Computed values

crystal & space group & functional & result \\
\hline
cubic K2UTaO6 & No. 225 & r2SCAN+U & E_above_hull 10 meV/atom; crystal density 6.88 g/cm³ \\
La2NI2F & Ibam & r2SCAN+rVV10 & E_above_hull 0.0 meV/atom; energy of cohesion 5.40 eV per atom; crystal density 5.84 g/cm³; formation energy with SOC -2.550 eV per atom \\
orthorhombic Gd2TeSe2 & No. 71 & r2SCAN+rVV10 shifted to the HSE06 gap & refractive index in the long-wavelength limit 2.62; electronic part of the relative permittivity (εel) 6.88; n(589 nm) 2.97; optical anisotropy Δn in the long-wavelength limit 0.184; optical anisotropy Δn (589 nm) 0.327; optical absorption edge at 1 μm⁻¹ (direct transitions only) 2.46 eV \\
rhombohedral Au2SnTe2 & No. 166 & HSE06 & computed bandgap 0.00 eV \\
Au2AgAl & P4/mmm & r2SCAN & bulk modulus B0 131 GPa \\
tetragonal Li2InAlTe4 & No. 82 & r2SCAN+rVV10 & ab-plane hole mass 0.85 m_e; hole effective mass along the c axis 0.73 m_e \\
orthorhombic Sr2Ir3As4 & No. 69 & r2SCAN & D(EF) with spin-orbit interaction 0.57 per eV per atom \\
BaCuSeF & P4/nmm & r2SCAN & ab-plane hole mass 0.68 m_e \\
tetragonal C4H8Br4Si & No. 114 & r2SCAN+rVV10 & 3p-projected electron count per Si site in the occupied bands 1.9; 2p-projected electron count per C site in the occupied bands 3.4; VBM-referenced center of mass of the occupied C 2p partial DOS -4.03 eV; 1s-projected electron count per H site in the occupied bands 0.7; VBM-referenced center of mass of the occupied H 1s partial DOS -5.90 eV; 4p-projected electron count per Br site in the occupied bands 5.1 \\
monoclinic MnNi4Sb & No. 12 & r2SCAN & closest Ni–Ni contact distance 2.51 angstrom; distance between the nearest manganese and nickel atoms 2.54 angstrom; distance between the nearest nickel and antimony atoms 2.58 angstrom \\
monoclinic Y2PdCu2 & No. 12 & r2SCAN & 4d-projected electron count per Y site in the occupied bands 2.1; centre of gravity of the occupied Y 4d states with respect to the Fermi energy -2.22 eV; 4d-projected electron count per Pd site in the occupied bands 9.4; centre of gravity of the occupied Pd 4d states with respect to the Fermi energy -3.55 eV; 3d-projected electron count per Cu site in the occupied bands 9.7; centre of gravity of the occupied Cu 3d states with respect to the Fermi energy -3.17 eV \\
YGa2 & I41/amd & r2SCAN & CIELAB lightness L* 71; a* 0.00; yellowness (b*) -2; metric chroma C*ab 2 \\
tetragonal Pd12Al3Bi & No. 123 & r2SCAN & CIELAB lightness L* 83; a* 0.00; yellowness (b*) -1; metric chroma C*ab 1 \\
Li5MnH8 & Cmmm & r2SCAN shifted to the HSE06 gap & refractive index in the long-wavelength limit 1.77; electronic part of the relative permittivity (εel) 3.14; n(589 nm) 1.81; optical anisotropy Δn in the long-wavelength limit 0.045; optical anisotropy Δn (589 nm) 0.050; Abbe number 26 \\
KRhNpSe3 & P21/m & r2SCAN+rVV10 & D(EF) with spin-orbit interaction 0.37 per eV per atom \\
tetragonal PrCo2Ge2 & No. 139 & r2SCAN & shear modulus 70.6 GPa; E 175 GPa; Poisson ratio 0.24; crystal density 7.94 g/cm³; bulk modulus under hydrostatic loading 111 GPa; universal anisotropy index A^U 0.26 \\